DFT results

| Crystal | Symmetry | System | Theory | Remark | ⁹¹Zr isotropic hyperfine coupling constant [MHz] |
|---|---|---|---|---|---|
| monoclinic ZrO2 | P21/c | F on O's site next to Sr on Zr's site, charge 0, spin 1/2, on the O site with 3 Zr at a mean 2.09 Å, about C1 symmetry, nucleus: Zr with 7 O at 2.04 to 2.31 Å, 3.94 Å from the atom with the most spin | PBEsol on HSE06 geometries | this charge is never the stable one; the isotropic part is numerically unsure by about 3 MHz; the isotropic part lacks core polarization | -5.61 |
| HfZrO4 | Pc | W on Hf's site, polar orthorhombic phase, Hf and Zr in alternate (001) planes, charge +1, spin 1/2, about C1 symmetry, nucleus: Zr with 7 O at 2.03 to 2.28 Å, 3.49 Å from the atom with the most spin | DD-PBE0 on HSE06 geometries | hardly checked against measurements for such a metal; the isotropic part is numerically unsure by about 3 MHz; the isotropic part lacks core polarization | -8.55 |